1. ZrSnS4, sheet, +3% uniaxial strain in its plane, at right angles to a shortest lattice vector, other dimensions held: WC theoretical band gap 0.17 eV
2. LuYGa₂O₆ in Imm2, orthorhombic, using the LuYAl₂O₆ cell parameters: r2SCAN meta-GGA frequency of the lowest Γ-point optical mode (negative values denote imaginary frequencies) -37.40 cm⁻¹, orientationally averaged electronic relative permittivity εr,∞ 4.175, long-wavelength refractive index n∞ averaged over polarisation directions 2.043